DFT results

At the r²SCAN level, AlIn2GaAs4 [P-42m] (+1.6% uniaxial strain along [001], other dimensions held) shows a harmonic average of the effective mass of holes over crystal directions of 0.105 mₑ, an elastic strain energy of 1.949 meV per atom and a uniaxial stress σ (positive in tension) of 1.569 GPa.
According to GGA-PBEsol, monoclinic GeSi2O6 [#5] (+2.4% strain along [100], no Poisson relaxation) (remark: doubtful) has a harmonic average of the effective mass of holes over crystal directions of 3.170 mₑ.
At the PBEsol+D3(BJ) level, orthorhombic PbRbI2Br [#47] (P = 6 GPa) shows a harmonic average of the effective mass of holes over crystal directions of 0.192 mₑ.
At the PBE+U level, Cu2InGaO4 [P-3m1] (remark: doubtful) shows a harmonic average of the effective mass of holes over crystal directions of 2.261 mₑ.
At the GGA-PBE level, monoclinic copper indium aluminum oxide (Cu3In2AlO6) [#12] (+3% (010) biaxial strain) (remark: doubtful) shows a harmonic average of the effective mass of holes over crystal directions of 1.266 mₑ.
According to GFN1-xTB (tight binding), 39R-SiC [#160] has a harmonic average of the effective mass of holes over crystal directions of 0.932 mₑ. As measured, SiC (α, P63mc) has a hole mass of 1 m_e (weighted average).
According to WC, TlNaI2 [P4/mmm] has a harmonic average of the effective mass of holes over crystal directions of 0.571 mₑ.
According to GGA-PBEsol, trigonal yttrium gallium indium nitride (YGaInN3) [#156] (remark: doubtful) has a harmonic average of the effective mass of holes over crystal directions of 0.665 mₑ.